Task: estimate the PBE result for Pb_In in indium(III) phosphide (I-4m2) ((001)-oriented, in-plane biaxial strain of -0.5%, 1 of 16 sites doped) (remark: doubtful).
Answer: net spin moment of the cell 0.499 μB and largest spin moment on one atom 0.055 μB

Task: estimate the PBEsol result for W_Nb in TaNbCoAl (F-43m) (sublattice concentration 1/8) (remark: doubtful).
Answer: net spin moment of the cell 9.732 μB

Q: What does LDA give for the (0001) facet of CoNi3 (P63/mmc) (film thickness 8.0 Å) (remark: doubtful: it includes the strain energy of another functional's geometry)?
A: The surface energy is 2.78 J/m2.

Q: What does HSE06@PBE give for Ge_Si (site 1 of 2) in sodium silicide (C2/c) (sublattice concentration 1/16)?
A: The theoretical gap between filled and empty levels is 1.658 eV.

Q: What does rev-vdW-DF2 give for a sheet of SnMgO2 (Aem2) (3 layers) (remark: doubtful)?
A: The hole mass (harmonic mean over directions) is 0.994 m_e.

Q: What does BLYP give for zircon-type lutetium orthovanadate (I41/amd) (remark: doubtful: it includes the strain energy of another functional's geometry)?
A: The formation energy is -3.20 eV/atom.

Q: What does PBEsol give for Nb_Sn in cubic barium tin oxide (Pm-3m) (sublattice concentration 1/8) (remark: doubtful)?
A: The net spin moment of the cell is 0.129 μB and the largest spin moment on one atom is 0.014 μB.

Task: estimate the PBEsol result for neutral Al_Sb in In3AlN3Sb (Pmm2) (supercell size: 32 atoms).
Answer: density of states within about 0.4 eV of the Fermi level 0.126 states/eV per atom

Task: estimate the BLYP result for the (11-20) facet of tantalum monosulfide (P-6m2) (film thickness 6.5 Å) (remark: doubtful: it includes the strain energy of another functional's geometry).
Answer: surface energy 0.70 J/m2

Task: estimate the PBE result for Sn_Si in tetragonal tungsten disilicide (I4/mmm) (sublattice concentration 1/18) (remark: doubtful: it includes the strain energy of another functional's geometry).
Answer: substitution energy 2.48 eV

Task: estimate the LDA result for the (100) facet of titanium orthosilicate (Cmmm) (film thickness 12.6 Å).
Answer: surface energy 1.08 J/m2

Q: What does HSE03 give for bismuth oxysulfide (I4/mmm)?
A: The theoretical band gap is 1.36 eV.

Q: What does PBE+rVV10L give for a 2D slab of ordered In0.5Ga0.5Se (remark: doubtful)?
A: The ionization energy is 5.90 eV.

Q: What does LDA give for neutral Si_C (site 4 of 6) in TiSi5C6 (P3m1) (48-atom simulation cell, with respect to the elemental phases) (remark: doubtful: it includes the strain energy of another functional's geometry)?
A: The formation energy is 3.51 eV.

Task: estimate the HSE06 result for B4 magnesia.
Answer: theoretical band gap 5.09 eV
Measurements on MgO (rocksalt, Fm-3m) find a band gap of 7.5 eV (approximate value).

Task: estimate the PBE result for the (010) facet of GaAl2Sb3 (Imm2) (film thickness 19.8 Å).
Answer: surface energy 0.57 J/m2

Task: estimate the HSE06@PBE result for the (010) facet of ordered In0.2Ga0.8P0.6As0.4 (Cm) (film thickness 7.9 Å).
Answer: ionization energy 5.55 eV

Task: estimate the LAK result for neutral Si_Ta in ditantalum silicide (I4/mcm) (supercell size: 24 atoms).
Answer: density of states within about 0.4 eV of the Fermi level 0.504 states/eV per atom

Task: estimate the SCC-DFTB (tight binding) result for the (0001) facet of 4H hexagonal elemental silver (film thickness 4.8 Å).
Answer: density of states within about 0.2 eV of the Fermi level 0.341 states/eV per atom

Task: estimate the PBE result for the (100) surface of Mn2HgS3 (Imm2) (4.1 Å film).
Answer: net magnetic moment 1.66 μB/atom

Task: estimate the PBEsol result for the (001) facet of ThPd (Pnma) (film thickness 8.7 Å) (remark: doubtful).
Answer: density of states within about 0.2 eV of the Fermi level 1.113 states/eV per atom

Task: estimate the PBE result for the (010) surface of Sn2GeSeTe2 (P21/m) (4.3 Å film).
Answer: mean distance to the nearest neighbour 2.790 Å, distance between the film's outermost nuclei 2.349 Å and shortest distance between two atoms 2.575 Å

Q: What does MACE-MPA-0 (machine-learned potential) give for neutral Vac_C (next to 1 Mo, 3 Ta and 2 W) in ordered TaW0.5Mo0.5C2 (Amm2) (24-atom simulation cell, with respect to the elemental phases)?
A: The formation energy is 1.25 eV.

Task: estimate the PBEsol result for Au_Co in RuCo2AgAl4 (R-3m) (sublattice concentration 1/8).
Answer: density of states within about 0.4 eV of the Fermi level 0.498 states/eV per atom, spin polarisation near the Fermi level -9.96 %, net spin moment of the cell 2.342 μB and largest spin moment on one atom 0.369 μB

Q: What does WC give for the (100) facet of TiWO5 (Pmn21) (film thickness 3.8 Å)?
A: The theoretical smallest direct gap is 2.568 eV.

Task: estimate the r²SCAN result for a 2D slab of GeBiSbTe4 (Cm) (2-layer stack) (remark: doubtful).
Answer: electron affinity 5.30 eV

Task: estimate the MACE-MPA-0+D3(BJ) (machine-learned potential) result for neutral Pt_Sn in half-Heusler TiPtSn (24-atom simulation cell, with respect to the elemental phases).
Answer: formation energy 1.76 eV

Task: estimate the PBEsol result for Ca6Ge2SO (C2/m).
Answer: mean electron effective mass 0.21 m_e

Task: estimate the PBEsol result for neutral Mo_Ti in TiMoC (P3m1) (27-atom simulation cell, with respect to the elemental phases) (remark: doubtful: it includes the strain energy of another functional's geometry).
Answer: formation energy 0.81 eV

Q: What does revPBE give for a thin (10-10)-oriented layer of AuSn (thickness ~8 Å, Pd replacing the outermost Sn atoms)?
A: The density of states within about 0.2 eV of the Fermi level is 0.410 states/eV per atom.

Q: What does PBE give for neutral Vac_W in ordered W0.5Mo0.5O3 (P4mm) (32-atom simulation cell, with respect to the elemental phases) (remark: doubtful: it includes the strain energy of another functional's geometry)?
A: The formation energy is 16.12 eV.

Q: What does rev-vdW-DF2 give for neutral Al_Ga in AuGaAl (I-4m2) (biaxially strained by +4.5% in the (001) plane, supercell of 24 atoms, pure-element chemical potentials) (remark: doubtful: it includes the strain energy of another functional's geometry)?
A: The formation energy is -0.39 eV.